DFT results

When InHCl<sub>2</sub> [No. 166] is calculated with HSE06+BSE, the electron–hole binding energy of the lowest direct excitonic state is 0.653 eV, the energy of the first bright exciton is 3.647 eV and the n<sub>BSE</sub>(589 nm) is 2.112. When Ti<sub>2</sub>V<sub>2</sub>C<sub>3</sub>N [No. 65] is calculated with DFT (r2SCAN), the N(E) within ~0.2 eV of E<sub>F</sub> is 0.420 states/eV per atom. When ilmenite-type ZnSnO<sub>3</sub> (+2.4% uniaxial strain along [0001]) is calculated with hybrid DFT (HSE06), the a-axis length is 5.269 Å, the unit cell dimension c is 14.46 Å, the mass per unit volume is 6.653 g/cc, the average nearest-neighbour interatomic distance is 2.036 Å, the shortest O–X distance (X in the first shell) is 2.036 Å and the maximum first-shell bond length around oxygen is 2.336 Å. In experiments on unstrained ZnSnO3 (ilmenite, R-3), a = 5.284, c = 14.091 Å (powder X-ray diffraction). We ran DFT (r2SCAN) on CaAlAg4 [F-43m] and found that its N(E) within ~0.2 eV of E<sub>F</sub> is 0.417 states/eV per atom, its free-carrier plasma energy averaged over all directions is 5.261 eV and its directionally averaged resistivity–mean free path product is 12.62 10⁻¹⁶ Ω m². When CuPS [Pnma] is calculated with AM05, the calculated band-gap energy is 0.00 eV. We ran DFT (LDA) on NaIn2I3 [Immm] (-1.5% biaxial strain in the (010) plane) and found that its static k value is 16.4. When Ta3Mo5 [C2] is calculated with PET-OMAD-S (machine-learned potential), the Voigt–Reuss–Hill shear modulus is 80.26 GPa, the Young's modulus E in the Hill approximation is 215.9 GPa, the Poisson's ratio (Voigt–Reuss–Hill average) is 0.345, the longitudinal acoustic velocity (polycrystalline average) is 5.072 km s⁻¹, the shear sound speed (polycrystalline) is 2.467 km s⁻¹ and the Debye temperature (elastic) is 326.8 K. When V<sub>4</sub>CN [No. 164] is calculated with SevenNet-l3i5 (machine-learned potential), the Voigt–Reuss–Hill shear modulus is 65.22 GPa, the Young's modulus E in the Hill approximation is 177.4 GPa, the c<sub>11</sub> is 305.4 GPa, the c<sub>12</sub> is 116.8 GPa, the c<sub>13</sub> is 181.8 GPa and the c<sub>33</sub> is 370.2 GPa. We ran hybrid DFT (HSE06) on VTaCB [No. 187] and found that its calculated band-gap energy is 0.00 eV. When TiCr<sub>2</sub> [No. 227] (-1.5% biaxial strain in the (001) plane) is calculated with DFT (r2SCAN), the lowest zone-centre optic mode frequency (negative when imaginary) is 234.6 cm-1. When W3Ru [Pm-3n] is calculated with hybrid DFT (HSE06), the cell volume per atom is 15.3 Å³/atom. When MgZn3S2Se2 [P3m1] (on the lattice of CdZn3S2Se2) is calculated with M11-L, the calculated band-gap energy is 1.91 eV. We ran RS-DDH on LaTe<sub>2</sub> [No. 12] (-0.75% uniaxial strain along [100]) and found that its calculated smallest direct gap is 1.314 eV. When Ga<sub>6</sub>Se<sub>5</sub>S [No. 8] is calculated with r2SCAN+rVV10 (remark: doubtful: it includes the strain energy of another functional's geometry), the energy relative to the composition-weighted average of GaS and GaSe in their R-3m forms is 2.393 meV atom⁻¹. When Ti<sub>2</sub>PtS<sub>4</sub>Se<sub>2</sub> [No. 12] is calculated with DFT (r2SCAN) (remark: doubtful: it includes the strain energy of another functional's geometry), the ΔE<sub>f</sub> is -1.10 eV per atom. When ordered TiSi<sub>0.5</sub>Ge<sub>0.5</sub> [No. 65] is calculated with RPA@r2SCAN, the ΔE<sub>f</sub> is -0.43 eV per atom. We ran SCAN on RuB [P-6m2] and found that its N(E) within ~0.2 eV of E<sub>F</sub> is 0.243 states/eV per atom and its mean Fermi speed is 7.320 10⁵ m/s. When ordered PbCdS<sub>1.5</sub>Se<sub>0.5</sub> [No. 166] (+1.2% shear strain between [1-100] and [0001]) is calculated with hybrid DFT (HSE06), the calculated smallest direct gap is 1.409 eV, the elastic strain energy is 0.351 meV atom⁻¹ and the tangential stress is 0.393 GPa. We ran DFT (r2SCAN) on Ca3MnCuO5 [Imm2] and found that its N(E) within ~0.4 eV of E<sub>F</sub> is 0.095 states/eV per atom, its spin polarization near E<sub>F</sub> is -52.37 %, its highest Γ-point phonon frequency of the simulation cell is 663.8 cm-1, its maximum site-projected spin moment is 2.946 μB and its energy relative to the composition-weighted average of Ca<sub>3</sub>Cu<sub>2</sub>O<sub>5</sub> and Ca<sub>3</sub>Mn<sub>2</sub>O<sub>5</sub> in their Immm forms is -23.23 meV atom⁻¹. When wurtzite MgTe [No. 186] (+1.5% biaxial strain in the (0001) plane, other dimensions held) is calculated with DFT (r2SCAN), the calculated band-gap energy is 2.96 eV. When unstrained MgTe (β, wurtzite, P63mc) is measured, the band gap is 3.49 eV (direct). We ran PET-OMat-S (machine-learned potential) on SrMgAuSi<sub>2</sub> [No. 119] and found that its Voigt–Reuss–Hill shear modulus is 45.61 GPa, its Young's modulus E in the Hill approximation is 111.5 GPa, its c<sub>11</sub> is 123.9 GPa, its c<sub>12</sub> is 29.52 GPa, its c<sub>13</sub> is 40.00 GPa and its c<sub>33</sub> is 137.3 GPa. When HgGaAlSeTe<sub>3</sub> [No. 1] is calculated with DFT (PBEsol), the ΔE<sub>f</sub> is -0.36 eV per atom. When ordered Mn<sub>2</sub>RuAl<sub>1.5</sub>Ga<sub>1.5</sub> [No. 139] is calculated with DFT (PBEsol), the net spin moment is 0.70 μB per atom. We ran DFT (PBEsol) on NiSn [No. 194] (on the lattice of IrSn) and found that its N(E) within ~0.2 eV of E<sub>F</sub> is 0.679 states/eV per atom and its maximum site-projected spin moment is 0.000 μB.